crystal; symmetry; system; method; remark; result; expt.
H2CdO2; P-3m1; two-dimensional (2D) nanosheet, 2L; LDA; -; ionization energy 4.33 eV; -
Cu3HgC; R-3m; Pb dopant on a Hg site, 1 out of 7; PBEsol; -; density of states within about 0.4 eV of the Fermi level 0.281 states/eV per atom; -
As3SbSe3Te3; -; sheet; HSE06; doubtful; ionization energy 5.65 eV; -
Hf2Zr2CN3; R3m; S substituting for N (next to 3 Hf and 3 Zr), 1 in 12; SCAN; doubtful: it includes the strain energy of another functional's geometry; substitution energy 2.64 eV; -
corundum-type In2O3; R-3c; (0001) surface, 7.2 Å film; PBEsol; -; surface energy 1.14 J/m2; -
CdGeFe4O8; F-43m; -; SCAN; doubtful: it includes the strain energy of another functional's geometry; formation energy -1.54 eV/atom; -
In3NAsSb; P3m1; neutral In-site vacancy (next to 1 As and 3 Sb), 24-atom supercell; PBE+D3; -; density of states within about 0.4 eV of the Fermi level 0.309 states/eV per atom; -
Al13Os4; P-1; neutral Al-site vacancy (site 2 of 7), 34-atom supercell; PBE; -; "mean outward shift of the defect site's first shell of neighbours -0.170 Å; largest shift of a host atom 1.035 Å"; -
In6PAs3Sb2; P3m1; -; PBEsol; -; density of states within about 0.4 eV of the Fermi level 0.483 states/eV per atom; -
Ti2SnGeO8; Immm; -; PBEsol; -; mean electron effective mass 0.57 m_e; -
Ca4SeO3; Pm-3m; -; PBEsol; -; "mean electronic relative permittivity 4.625; long-wavelength refractive index (mean over directions) 2.151; birefringence (extraordinary less ordinary index) 0.000"; -
ordered In0.5Al0.5P; Cm; -; r2SCAN; -; formation energy -0.54 eV/atom; -
InSb-I(110) surface; -; 4.6 Å thick; HSE03; -; ionization energy 5.09 eV; ionisation energy 4.84 eV (single crystal, (110) face, 1x1 surface)
ordered Mg0.6Zn0.4O; C2/m; Li dopant on a Zn site, 1 out of 6; PBE+D3(BJ); doubtful: it includes the strain energy of another functional's geometry; substitution energy 0.37 eV; -
O'3-NaNiO2; C2/m; neutral O self-interstitial, 36-atom supercell; PBE; -; calculated gap between filled and empty levels 0.000 eV; -
HfTa4C5; C2/m; neutral interstitial O, 30-atom supercell, elemental reference states; PBE; doubtful: it includes the strain energy of another functional's geometry; formation energy 2.35 eV; -